| compound | space group | case | method | remark | substitution energy [eV] |
|---|---|---|---|---|---|
| L12 TaRh3 | Pm-3m | Nb substituting for Rh, 1 in 24 | rMS-RPBEl | doubtful: it includes the strain energy of another functional's geometry | 1.0 |
| MgCd2ZnTe4 | Pmm2 | Be substituting for Mg, 1 in 4 | r2SCAN meta-GGA | - | 1.4 |
| rhombohedral ordered GaP0.75As0.25 | R3m, No. 160 | Ga-site Si (site 6 of 8), 1 out of 24 | r2SCAN meta-GGA | - | 1.8 |
| trigonal La9In3N2 | P-3m1, No. 164 | In-site Pb (site 2 of 2), 1 out of 6 | r2SCAN meta-GGA | - | -0.4 |
| MgP2H10O10 | P-1 | Ge substituting for P, 1 in 4 | optB88-vdW | doubtful: it includes the strain energy of another functional's geometry | 3.7 |
| NbMo3Se6Te2 | P1 | P substituting for Se (site 1 of 6), 1 in 12 | PET-MAD-S 1.6 (machine-learned potential) | doubtful: it includes the strain energy of another functional's geometry | 1.0 |
| tetragonal RuIrCu2Al8 | P422, No. 89 | Cu-site Ag (next to 8 Al and 2 Ru), 1 out of 8 | AM05 | doubtful: it includes the strain energy of another functional's geometry | 0.9 |
| trigonal Al6P5Sb | P3m1, No. 156 | P-site S (site 5 of 5), 1 out of 15 | SevenNet-l3i5 (machine-learned potential) | - | -0.3 |
| orthorhombic cobalt diselenide | - | Co-site Ni, 1 out of 8 | DFT (PBEsol) | - | 0.2 |
| 1T-hafnium ditelluride | - | Hf-site Ag, 1 out of 9 | r2SCAN+D3(BJ) | - | 3.8 |
| orthorhombic Ba2Au3CuAs4 | C222, No. 21 | As-site Sb (site 3 of 3), 1 out of 12 | DFT (PBEsol) | - | -0.1 |
| tetragonal Hf2Si (dihafnium silicide) | I4/mcm, No. 140 | Si-site Na, 1 out of 8 | r2SCAN+SOC | doubtful: it includes the strain energy of another functional's geometry | 5.5 |
| monoclinic SnPtS3Se | Cm, No. 8 | Se-site Sb (next to 3 Sn), 1 out of 6 | r2SCAN+D3(BJ) | - | 2.1 |
| monoclinic K2NaInP2 | C2/c, No. 15 | P-site S, 1 out of 8 | MACE-MPA-0 (machine-learned potential) | - | -1.1 |
| NiWO4 | P2/c | Fe substituting for W, 1 in 4 | r2SCAN+rVV10 | not the ground state; doubtful: it includes the strain energy of another functional's geometry | 6.0 |
| monoclinic ordered W0.5Mo0.5STe | P21/m, No. 11 | S-site I (next to 3 W), 1 out of 8 | r2SCAN+D3(BJ) | - | 0.9 |